Computed values

Compound  Case  Functional  q_Bader(Ni) [e]  Summed ligand Bader charge [e]  Distance the Ni atom is displaced outwards [Å]  Bond length from the Ni atom to its nearest bonded surface atom [Å]  Number of bonds anchoring the nickel atom to the surface that remain
NiCl2(10-14)  top Ni atom (originally bonded to 5 Cl) carrying 1 en (en = ethylenediamine), 1.44 nm² cell  r2SCAN+rVV10  1.13  0.26  0.19  2.33  5